Within r²SCAN, B₅PAs₃Sb (R3m, #160) is found to have an electron effective mass of 0.31 electron masses.

Within OFR2, RuAl₃ (P6₃/mmc, #194) is found to have a formation energy of -0.54 eV per atom.